DFT results

With DD-PBE0 on HSE06 geometries, we obtain for the (F_O + H_i) complex in hafnon (HfSiO4) (charge state +1, total spin 1/2, approximate point group C1) (remark: this charge is never the stable one) a total spin population on the F atoms of 0.06 electrons, a total spin population on the H atoms of 0.64 electrons, a total spin population on the Hf atoms of 0.01 electrons, a total spin population on the O atoms of 0.29 electrons and a total spin population on the Si atoms of 0.01 electrons.
Calculations on F on O's site next to Hf on La's site in hexagonal La2O3 [P-3m1] (charge -1, spin 1/2, on the O site with 6 La at a mean 2.73 Å, about C1 symmetry) with r2SCAN on HSE06 geometries (remark: the cell is far too small for this state) yield a total spin population on the F atoms of 0.00 electrons, a total spin population on the Hf atoms of 0.00 electrons, a total spin population on the La atoms of 0.57 electrons and a total spin population on the O atoms of 0.43 electrons.